Formula, Symmetry, System, Method, Electronic band gap from the PBE functional revised for solids (PBEsol) [eV]
BeCrO3, Pmn21, compare: mixture, DFT (PBEsol), 0.00
Cu8Si, Fm-3m, compare: mixture, DFT (PBEsol), 0.00
Li3WO4(OH), P-1, compare: mixture, DFT (PBEsol), 3.81
MoB2O6, P1, compare: mixture, DFT (PBEsol), 2.51
ordered MnHg0.5Cd0.5, I4/mmm, compare: mixture, DFT (PBEsol), 0.00